Calculations on MgLi2SnSe3Te in Cm with PBEsol (remark: doubtful) yield a mean electronic dielectric constant ε_∞ of 6.162 and a direction-averaged n(0) of 2.482.